1. LaRh3B (Pm-3m), +2.25% uniaxial strain along [001], other dimensions held: PBEsol DOS within ~0.2 eV of EF 0.736 states/eV per atom, elastic strain energy 7.309 meV per atom, uniaxial stress (tension positive) 6.658 GPa
2. GaN (Fm-3m, #225), fixed ScN cell: PBE+SOC (remark: doubtful) DOS within ~0.2 eV of EF 0.091 states/eV per atom
3. PtNiGeSi (Pmn21, #31): PBE DOS within ~0.2 eV of EF 0.261 states/eV per atom
4. cubic VN: LDA DOS within ~0.2 eV of EF 0.833 states/eV per atom, avg. Fermi velocity vF 4.305 10⁵ m/s
5. CoAl7 (Pmmm, #47), +1% (001) biaxial strain: PBEsol DOS within ~0.2 eV of EF 0.360 states/eV per atom, elastic strain energy 1.800 meV per atom, mean in-plane normal stress in the tension-positive convention 1.921 GPa
6. Zr4CoAu (I422): PW91 DOS within ~0.2 eV of EF 1.300 states/eV per atom
7. Mo5Ni (Cmmm, #65), under an applied pressure of 7.5 GPa: LDA (VWN) DOS within ~0.2 eV of EF 0.984 states/eV per atom
8. Fe2Pt3AuNi2 (Pmm2, #25): PBEsol DOS within ~0.2 eV of EF 0.982 states/eV per atom, spin polarization P close to the Fermi level -60.39 %, maximum site-projected spin moment 3.117 μB
9. SrCuSb (P63/mmc, #194), +2% (0001) biaxial strain: PBEsol DOS within ~0.2 eV of EF 0.044 states/eV per atom, elastic strain energy 8.113 meV per atom
10. BaPd2As2 (I4/mmm, #139), initially C2/m: PBE (remark: doubtful) DOS within ~0.2 eV of EF 0.461 states/eV per atom
11. SbTaBi2Br2 (P-6m2): PBE+D3(BJ) DOS within ~0.2 eV of EF 0.473 states/eV per atom
12. MoGeSi (I4mm, #107), uniaxially strained by +0.75% along [001]: r2SCAN DOS within ~0.2 eV of EF 0.094 states/eV per atom